First-principles data

silver tin arsenide (AgSn₂As₃) (space group Cc, monoclinic), (010) face, 12.8 Å film by HISS (remark: doubtful: it includes the strain energy of another functional's geometry) => surface formation energy 0.53 J m-2
Zr₂Pd₄ZnAl intermetallic (space group P3̄m1, trigonal), Co_{Pd} (next to 4 Pd, 3 Zn and 4 Zr), 1 in 16 by r2SCAN+rVV10 => D(E) averaged from about 0.4 eV below to about 0.4 eV above E_F 0.543 states/eV per atom
FeAlGe (space group I4mm), Sb substituting for Ge, 1 in 9 by LDA => D(E) averaged from about 0.4 eV below to about 0.4 eV above E_F 0.420 states/eV per atom, electron spin polarization in an energy window around E_F -1.39 %, net spin magnetization integrated over the cell 9.596 Bohr magnetons, maximum site-projected spin moment 1.201 Bohr magnetons
SrRu2SiP (space group I4mm), (100) surface, 4.1 Å film by HSEsol (remark: doubtful: it includes the strain energy of another functional's geometry) => surface formation energy 1.99 J m-2
indium gallium phosphide (In₂GaP₃) (space group Pmn2₁, orthorhombic), neutral Ga_{P} (next to 4 In), 24-atom cell, from the pure elements by GGA-PBEsol (remark: doubtful) => E_f 2.05 eV
Sc6IrAg5 (space group Cmmm), (010) surface, 14.3 Å film by r²SCAN => D(E) averaged from about 0.2 eV below to about 0.2 eV above E_F 0.768 states/eV per atom
calcium nickel oxide (CaNi₄O₈) (space group R3̄m, rhombohedral), Cl_{O} (site 1 of 2), 1 in 16 by PBEsol+DMFT => largest screened d-shell local moment in the paramagnetic phase 1.775 Bohr magnetons, maximum equal-time d-shell moment 1.842 Bohr magnetons
AsCu₃Te₄(010) surface (space group Pmn2₁, orthorhombic), 14.3 Å film by GGA-PBEsol => electron work function 5.09 eV
Ta₂Nb₉ intermetallic (space group C2/m, monoclinic), neutral v_{Nb} (site 4 of 5), 33-atom cell by rev-vdW-DF2 => D(E) averaged from about 0.4 eV below to about 0.4 eV above E_F 1.349 states/eV per atom
WAl₄ intermetallic (space group Cm, monoclinic), In_{W} (11-fold site), 1 in 9 by GGA-PBEsol => D(E) averaged from about 0.4 eV below to about 0.4 eV above E_F 0.272 states/eV per atom
AsHfP (space group P4/nmm, tetragonal) by r²SCAN => formation energy -0.91 eV per atom
chromium rhodium carbide (Cr₂Rh₂C) (space group R3̄m, rhombohedral), (101̄1) face, 7.0 Å film by GGA-PBEsol => electron work function 4.69 eV
Zr₂Nb₃Fe intermetallic (space group R3̄m, rhombohedral) by HSE06 => D(E) averaged from about 0.4 eV below to about 0.4 eV above E_F 0.621 states/eV per atom, G_VRH 62.62 GPa, aggregate Young's modulus Y (VRH) 166.4 GPa, c11 248.3 GPa, c12 119.0 GPa, c13 118.2 GPa
CHfNTi (space group Pmm2, orthorhombic), neutral Ti_{Hf} (next to 2 C and 4 N), 32-atom cell, from the pure elements by HSE06 (remark: doubtful: it includes the strain energy of another functional's geometry) => E_f 0.26 eV
Zr₅In intermetallic (space group Cmmm, orthorhombic), (100) face, 8.8 Å film by N12 (remark: doubtful: it includes the strain energy of another functional's geometry) => surface formation energy 1.74 J m-2
Au2InSn (space group Pmmn), (100) surface, 6.4 Å film by HSEsol (remark: doubtful: it includes the strain energy of another functional's geometry) => surface formation energy 0.88 J m-2